| Formula | Symmetry | System | Functional | Result |
|---|---|---|---|---|
| Cu | Fm-3m | V-O pair (V on Cu's site and interstitial O), 108-site supercell, 1.76 Å apart, sharing 3 host neighbours, O beside 3 Cu | r2SCAN | local magnetic moment on V 1.51 μB; local magnetic moment on O 0.07 μB |
| MoN | Pnma | vanadium diffusion via vacancies, on the Mo site, paired with a V_Mo, axes b < c < a | PBEsol on r2SCAN geometries | magnetic moment of V in the lowest-energy state 0 μB |
| Zr | P63/mmc | vanadium diffusion via vacancies, occupying the Zr lattice site, associated with a missing Zr atom | r2SCAN | μ(V) at the transition state 2.68 μB; defect relaxation volume in the saddle-point configuration -16.0 Å3; closest V-Zr contact in the saddle-point configuration 2.61 Å |